With DFT-PBE, we obtain for RuV2NbO8 in C2/m a density of 5.524 g cm⁻³, an average nearest-neighbor distance ⟨dNN⟩ of 1.945 Å, a cell length a of 9.416 Å, a b of 5.714 Å, a c-axis lattice parameter of 4.737 Å and a β angle of the conventional unit cell of 90.83 deg.
With DFT-r2SCAN, we obtain for BeHg3Zn2Se6 in Cm an electron effective mass of 0.05 mₑ.
Calculations on BeHgZn2S4 in P3m1 with MACE-MPA-0 (machine-learned potential) yield an E_f of -0.63 eV/atom.
Calculations on ordered Hf0.5Zr0.5S0.75Se1.25 in P3m1 with DFT-r2SCAN yield an electron effective mass of 0.46 mₑ.
With PET-OMat-S (machine-learned potential), we obtain for ordered Hf0.25Ti0.75Si2 in Amm2 (-3% biaxial strain in the (100) plane) a cell volume per atom of 14.3 Å³ per atom.
Calculations on TlCu2Br3 in Cmcm (on the lattice of CsCu2Br3) with DFT-r2SCAN yield an electron effective mass of 0.52 mₑ.
With DFT-PBEsol, we obtain for MgAgCdSn in F-43m an average DOS within approximately ±0.2 eV of the Fermi level of 0.476 states/eV per atom and an average Fermi velocity of 10.53 10⁵ m/s.
Calculations on Mn2Ta2O7 in Fd-3m (+1.6% biaxial strain in the (001) plane) with SevenNet-l3i5 (machine-learned potential) (remark: not the ground state) yield a strain energy Es of 5.900 meV per atom and an average in-plane normal stress (+ tensile, − compressive) of 4.577 GPa.
With WC, we obtain for BaMg2P2 in P-3m1 an electron effective mass of 0.38 mₑ.
Calculations on LaBiAl2O6 in P42/mcm with DFT-PBE yield a density of 7.436 g cm⁻³, an average nearest-neighbor distance ⟨dNN⟩ of 2.039 Å, a cell length a of 5.373 Å and a c-axis lattice parameter of 7.702 Å.
With PBE+U, we obtain for Pd2NiF6 in Cmce a max. atomic spin moment ms of 1.830 μ_B.
Calculations on Ga3Al3As5Sb in P3m1 with PET-OMat-S (machine-learned potential) yield an E_f of -0.36 eV/atom.